First-principles data

We ran r2SCAN on ScMo₅ (C2/m) (ε_biax = -0.75% in the (001) plane) and found that its distance from molybdenum to the furthest atom in its first coordination sphere is 3.316 Å and its strain component in the direction normal to (001) is 0.581 %.

When Mg4CdZnO6 (P-3m1) is calculated with LDA, the electron effective mass m* is 0.40 mₑ.

We ran r2SCAN on ordered Mg₀.₂₅Zn₀.₇₅Se (P4̄3m) (remark: doubtful: two programs disagree under PBEsol) and found that its minimum optical phonon frequency ω_min at the Γ point (imaginary modes negative) is 70.93 cm^-1.

We ran r2SCAN on Pb₃Sn₂SeTe₄ (I4mm) and found that its minimum optical phonon frequency ω_min at the Γ point (imaginary modes negative) is -40.22 cm^-1.